First-principles data

crystal & system & theory & remark & ¹⁷O quadrupole coupling constant (C_Q) [MHz] \\
\hline
a-In–Ga–Zn–O with cation ratio In:Ga:Zn = 2:3:1 & O atom (bonded to 2 In and 1 Ga; 2.40 Å from the defect) at an O vacancy holding two H (charge 0; as two H on metals; the missing O was bonded to 2 In and 2 Ga; nearest metals Ga at 2.2 Å, In at 2.3 Å, In at 2.4 Å, Ga at 2.5 Å and In at 3.4 Å) & HSE06 on r2SCAN geometries & such values missed their lab check; a learned potential made the glass & 6.03 \\